First-principles data

BaVSe4 [R-3c]
functional: r²SCAN
mean atomic volume: 26.3 Å³/atom

BaCu4N2 [P-1]
functional: r²SCAN
E_f: -0.18 eV atom⁻¹

Bi2SnS5 [R-3m]
functional: r2SCAN+rVV10
calculated VBM–CBM gap: 0.75 eV

Zr3O [Cmmm], (021) surface
functional: r²SCAN
WF: 3.65 eV

Zr4Fe4Ge7 [I4/mmm]
functional: r²SCAN
max. atomic moment: 2.31 Bohr magnetons
spontaneous magnetization: 0.00 T
magnitude of the spin polarisation P at the Fermi energy: 0.00 %
E(lowest non-FM order) − E(FM): -42 meV per magnetic atom

GaTi2TaO8 [Pc], (210) face
functional: r²SCAN
surface energy γ: 1.33 J m-2

Sr9La6Al6Re4O35 [Immm]
functional: r²SCAN
shear modulus: 94 GPa
Young's modulus: 238 GPa

InSn2As [Pmmn], (111) surface
functional: r2SCAN+rVV10
WF: 4.10 eV

BaCu3Ga5 [P6/mmm]
functional: r²SCAN
total magnetic moment per atom: 0.00 μB per atom

Sr2Cu2O3 [Fdd2]
functional: r²SCAN
E_f: -1.95 eV atom⁻¹

Cu4MgO3 [P-4m2]
functional: r²SCAN
total magnetic moment per atom: 0.00 μB per atom

NbAuSn2 [P-3]
functional: r²SCAN
E_f: -0.07 eV atom⁻¹

molybdenum monocarbide [I41md]
functional: r²SCAN
total magnetic moment per atom: 0.00 μB per atom

Sc3VFe5 [C2/c]
functional: r²SCAN
B_0: 105 GPa

CsZn4Fe5S12 [P1]
functional: r²SCAN
mass per unit volume: 3.67 g/cc
signed distance to the hull of all other phases (positive above): 48 meV per atom
atomisation energy per atom: 3.74 eV atom⁻¹

Tb2Mo2Fe15 [R-3m]
functional: r²SCAN
remark: 4f moments left out
total magnetic moment per atom: 1.91 μB per atom

Ga2Nb3S6 [R32]
functional: r2SCAN+rVV10
B_0: 38 GPa

Co3RhSi2 [R-3m]
functional: r²SCAN
remark: the magnetic order is undecided
max. atomic moment: 1.94 Bohr magnetons
spontaneous magnetization: 0.00 T
magnitude of the spin polarisation P at the Fermi energy: 0.00 %
E(lowest non-FM order) − E(FM): -1 meV per magnetic atom

CoC4 [P-3m1]
functional: r2SCAN+rVV10
remark: the magnetic order is undecided
max. atomic moment: 1.36 Bohr magnetons
spontaneous magnetization: 0.36 T
magnitude of the spin polarisation P at the Fermi energy: 5 %
E(lowest non-FM order) − E(FM): 1 meV per magnetic atom

BiGaO2 [P63/mmc]
functional: r2SCAN+rVV10
mean atomic volume: 13.9 Å³/atom

Ni3NbO6 [R3]
functional: r2SCAN+U
remark: the magnetic order is undecided
max. atomic moment: 1.71 Bohr magnetons
spontaneous magnetization: 0.11 T
magnitude of the spin polarisation P at the Fermi energy: 100 %
E(lowest non-FM order) − E(FM): -3 meV per magnetic atom

FeNi3As8 [P2/m], double counting: fixed, bands: r2scan, kelvin: 600
functional: r2SCAN+DMFT at 600 K with a fixed double counting, paramagnetic
charge gap of the paramagnetic DMFT solution: 0.0 eV
mass enhancement m*/m from DFT+DMFT: 1.28
DMFT electronic specific heat coefficient per formula unit: 10.0 mJ/(mol K²)
maximum persistent local moment μ_loc (one Cartesian component, paramagnetic DMFT): 0.30 Bohr magnetons
largest instantaneous local magnetic moment along one axis from DMFT: 1.65 Bohr magnetons

Cu5MoO4 [P-1]
functional: r²SCAN
max. atomic moment: 0.66 Bohr magnetons
spontaneous magnetization: 0.00 T
magnitude of the spin polarisation P at the Fermi energy: 0.00 %
E(lowest non-FM order) − E(FM): -14 meV per magnetic atom

BiCu2O2(PO4) [Pnma]
functional: r2SCAN+rVV10
B_0: 117 GPa